the loss of one Cl atom from adsorbed SiCl3CH3 to the Ni(111) surface, leaving SiCl2CH3* and Cl* was studied in rev-vdW-DF2 (remark: not checked against measurements), where its reaction energy E_rxn, non-interacting separate adsorbates equals -1.43 eV.

Within optB88-vdW//r2SCAN+rVV10, the reaction MoO2Cl2 → MoOCl2* + O* on bare Ru(10-10) (0.92 nm² cell) (remark: not checked against measurements; its electronic state is in doubt; r2SCAN+rVV10's magnetism here may be an artefact) is found to have an E(adsorbed products) − E(separated reactants), with the surface annealed of -3.83 eV.

Within optB88-vdW//rev-vdW-DF2, the reaction Al(CH3)F2* → AlF2* + CH3* on Mo(111) (remark: this method puts whole depositions too far uphill) is found to have a reaction energy E_rxn, non-interacting separate adsorbates of 0.21 eV.

The reaction O-H* + HfI4 → O-HfI3* + HI at a full inhibitor layer of butylphosphonic acid (bound by BuPO3H2 + OH* → PC4H10O3* + H2O; 3.4 per nm²), less one molecule per cell, on amorphous SiO2 with 4.1 OH per nm² (1.45 nm² cell) was studied in ωB97M-V//r2SCAN+rVV10 (remark: not checked against measurements; one patch of a glass that a learned potential made; the slab has a lower form), where its ΔE, separated reactants → adsorbed products equals -1.11 eV.

The reaction N-H* + MoO2Cl2 → N-MoO2Cl* + HCl at a full inhibitor layer of butylamine (bound by BuNH2 → C4H11N*; 1.7 per nm²), less one molecule per cell, on non-crystalline Si3N4 with 4.3 surface NH2 and 4.3 surface NH per square nanometer (1.16 nm² of surface per supercell) was studied in rev-vdW-DF2//r2SCAN+rVV10 (remark: not checked against measurements; its edge-sharing tetrahedra may be unusually reactive; one patch of a glass that a learned potential made; the slab has a lower form), where its ΔEr for non-interacting reactants going to non-interacting products equals -0.51 eV.

the reaction Zr(N(CH3)2)2(Cp)* → Zr(N(CH3)2)2* + (Cp)* on Si-terminated ZrSi2(021) (axes c < a < b) was studied in RPBE//rev-vdW-DF2 (remark: this method puts whole depositions too far uphill), where its reaction energy E_rxn, non-interacting separate adsorbates equals 0.34 eV.

the reaction tmm* → CH2C(CH)CH2* + H* on Si-terminated tetragonal WSi2(112) (tmm: trimethylenemethane) was studied in RPBE//rev-vdW-DF2 (remark: not checked against measurements), where its reaction energy E_rxn, non-interacting separate adsorbates equals 0.32 eV.

Within r2SCAN+rVV10, the reaction Ru(tmm)(CO)3 → Ru(tmm)(CO)2* + CO* (Ru(tmm)(CO)3 = tricarbonyl(trimethylenemethane)ruthenium) at a full inhibitor layer of ethanol (bound by EtOH → C2H5O* + ½ H2; 4.7 per nm²), less one molecule per cell, on clean (111) facet of Cu (1.48 nm² of surface per supercell) (remark: not checked against measurements; the inhibitors move aside, over an unknown barrier) is found to have a ΔE, separated reactants → adsorbed products of -0.63 eV.

loss of one H atom from adsorbed (CH3)3CNH to the surface, forming (CH3)3CN* and H*, on Si-terminated TaSi2(10-12) was studied in rev-vdW-DF2 (remark: not checked against measurements), where its reaction energy E_rxn, non-interacting separate adsorbates equals 0.06 eV.

The etch step *HfCl3 + *O + HF(g) + H2O(g) → *HfCl3-F + *O-H + H2O(g) (HF splitting its H-F bond over HfCl3 and O, with H2O as the proton's relay) on chlorinated monoclinic HfO2(-111), with 2.3 terminal Cl and 6.9 bridging Cl per nm² (1.31 nm² cell) was studied in ωB97M-V//r2SCAN+rVV10 (remark: not checked against measurements; includes the strain of a crowded layer), where its energy change of reaction, separated reactants to products after desorption equals 0.43 eV and its lowest reaction energy found among the sites, separated reactants to separated products equals -0.52 eV.

Within optB88-vdW//r2SCAN+rVV10, the reaction pyridine → C5H5N(H)* (in which the surface's O-H bond parts, with what it took from the surface in brackets) on a-TiO2 (4.1 OH/nm²) (1.46 nm² of surface per supercell) (remark: not checked against measurements; one patch of a glass that a learned potential made) is found to have a ΔE, separated reactants → adsorbed products of -1.61 eV.

Within r2SCAN+rVV10, the reaction Ru(C6H6)(chd) → C12H13Ru* + H* (by C-H scission; Ru(C6H6)(chd) = (benzene)(1,3-cyclohexadiene)ruthenium) on clean (0001) facet of Co (0.84 nm² of surface per supercell) (remark: not checked against measurements) is found to have a ΔE, separated reactants → adsorbed products of -1.62 eV.

Within PBE0-D3(BJ) on r2SCAN+rVV10 geometries, the reaction P-O + H2 → P-H + H-O of one molecule with one P-O bond in BPSG oxide with atomic ratios B/Si = 3/14 and P/Si = 2/14 (simulation cell Si28B6P4O75) (one site chosen for a low-lying TS, bond length 1.58 Å, attacked P neighbors: 4 O, leaving O neighbors: 1 P + 1 Si, P–O–Si angle: 122°) (remark: the same calculation in r2SCAN+rVV10 missed its lab check on reaction energies; the glass is a bond-switching model; includes a settling of the glass itself) is found to have a ΔrE relative to the infinitely separated molecule and glass, negative if exoergic of -0.11 eV.

the reaction SiH* → H* + Si* on Si-terminated TiSi(210) (axes b < c < a) was studied in r2SCAN+rVV10//rev-vdW-DF2 (remark: not checked against measurements), where its reaction energy E_rxn, non-interacting separate adsorbates equals -0.12 eV.

the reaction cyclo[CH2CH2CH2CH2CH2]* → cyclo[CH2CH2CH2CH2CH]* + H* on Si-terminated C49-TiSi2(021) (axes a < c < b) was studied in optB88-vdW//rev-vdW-DF2 (remark: not checked against measurements), where its reaction energy E_rxn, non-interacting separate adsorbates equals -0.41 eV.

Within r2SCAN+rVV10, the ligand transfer F* + Hacac → acac* + HF, which hands acac to a top Al atom (originally bonded to 6 F) on α-AlF3(01-12) at its sixfold site (1.92 nm² cell) (remark: not checked against measurements; the product has a lower form) is found to have an energy change of reaction, separated reactants to products after desorption of -0.71 eV and a desorption energy of the volatile product of 1.67 eV.